amorphous InGaZnO₄, O atom (bonded to 1 Ga and 2 Zn; 3.62 Å from the defect) at interstitial H (charge -1; as a hydroxyl; nearest metals In at 2.6 Å, Zn at 2.6 Å, Ga at 2.7 Å, Ga at 2.8 Å and In at 3.0 Å) / r2SCAN (remark: not checked against measurements; a learned potential made the glass; metals trap two of the electrons, and in HSE06 such forms are almost never as stable as charge +1; includes a lasting rearrangement of the glass; without the cell's charged background, about 0.2 eV higher per unit of positive charge; with the core hole its sign may differ) / O 1s binding energy shift without final-state effects, relative to the O average in the defect-free film -0.88 eV / initial-state ΔBE(O 1s) vs. the same atom without the defect -0.19 eV